With DFT-HSE06, we obtain for La on Zr's site next to a vacancy of O in ZrSiO4 in I41/amd (charge -2, spin 1/2, about Cs symmetry) a net spin on all the La atoms of 0.10 electrons, a net spin on all the O atoms of 0.22 electrons, a net spin on all the Si atoms of 0.12 electrons and a net spin on all the Zr atoms of 0.56 electrons.

With r2SCAN on HSE06 geometries, we obtain for the silicon-oxygen pair (Si_La–O_i) in hexagonal lanthanum oxide (q = 0, S = 1/2, approximately C1 symmetry) (remark: this charge is never the stable one) a net spin on all the La atoms of 0.00 electrons, a net spin on all the O atoms of 1.00 electrons and a net spin on all the Si atoms of 0.00 electrons.